Calculated properties

reaction Al(N(CH3)2)2(Cp)* → Al(N(CH3)2)(Cp)* + N(CH3)2* on Al/Cu-terminated η2-CuAl(001) (axes b < c < a); rev-vdW-DF2 (remark: this method missed its lab check); saddle-point energy with respect to the gaseous reactant -2.44 eV
NbB2 (P6/mmm), Si diffusion by exchange with a vacancy, occupying the Nb lattice site, associated with a missing Nb atom; r2SCAN meta-GGA (remark: this method missed its lab check; the ideal crystal is unstable in this method; a structure wasn't relaxed in its final electronic state; an upper bound); activation energy of diffusion at a fixed vacancy concentration 3.40 eV
Ru (Fm-3m), stretched along [100] with all other stress components relaxed to a constant 2 GPa hydrostatic tension, stress and strain in excess of their hydrostatic values; r2SCAN meta-GGA (remark: past the first instability in r2SCAN); minimum phonon frequency over q-points commensurate with a small supercell at a tensile strain of 7.5% (excluding acoustic modes at Γ, imaginary given as negative) -1.43 THz; minimum phonon frequency over q-points commensurate with a small supercell at a tensile strain of 12.5% (excluding acoustic modes at Γ, imaginary given as negative) -3.21 THz; minimum phonon frequency over q-points commensurate with a small supercell at a tensile strain of 20% (excluding acoustic modes at Γ, imaginary given as negative) -4.28 THz
PtAl2 (Fm-3m), free-standing (100) nanofilm (thickness 1.08 nm), 7-atomic-layer slab, Al termination on both surfaces, 300 K, current ∥ [001]; PBEsol + non-self-consistent spin-orbit coupling on rescaled r2SCAN geometries (remark: not checked against measurements); width-normalised ballistic conductance for a chemical potential shift of -0.2 eV 8.45 G₀/nm; width-normalised ballistic conductance for a chemical potential shift of -0.1 eV 9.30 G₀/nm; width-normalised ballistic conductance for a chemical potential shift of +0.1 eV 8.44 G₀/nm; width-normalised ballistic conductance for a chemical potential shift of +0.2 eV 9.49 G₀/nm
amorphous oxide of In and Ga in the atomic ratio 2:1, O atom (bonded to 3 In and 1 Ga at 2.08 to 2.27 Å), melt-quench model no. 6, without defects; r2SCAN with semicore states (remark: such values missed their lab check; a learned potential made the glass); electric quadrupole coupling constant C_Q of the O-17 nucleus 2.19 MHz
α-cristobalite SiO2(101) with 4.9 single silanols per nm², reaction O-SiHCl2* + OH → O-SiCl2* + H2O (hydrogen abstraction by a radical; following O-H* + SiHCl3 → O-SiHCl2* + HCl; the grafted Si is bonded to one O of the surface), 1.63 nm² cell; HSE06-D3(BJ)//r2SCAN+rVV10 with a CCSD(T) cluster correction (remark: not checked against measurements; a higher saddle may lie on the way; depends by tenths of an eV on whether the radical is hydrogen-bonded; depends on whether the radical takes a hydrogen bond; the saddle covers only a later part of the step; the saddle covers only part of the step); reverse activation energy relative to the adsorbed products 1.24 eV
monoclinic ZrO2, (Nb_Zr + F_O) complex, charge +1, spin 1/2, on the O site with 3 Zr at a mean 2.09 Å, about C1 symmetry, nucleus: Nb with 6 O at 1.99 to 2.22 Å and 1 F at 2.23 Å, part of the defect and with the most spin; PBEsol on HSE06 geometries (remark: not checked against measurements); ⁹³Nb quadrupolar coupling constant (CQ) 91.1 MHz
clean Si0.5Ge0.5(100)-p(2×2) with asymmetric dimers after uptake of 13.1 O/nm², reaction O(g) → O(surface), 1.23 nm² supercell; RPBE//r2SCAN+rVV10 (remark: r2SCAN+rVV10 missed its lab check on metals; a rebuilt layer, which a real surface needn't reach; one random arrangement of the alloy); mean ΔE_rxn from zero up to this coverage -6.47 eV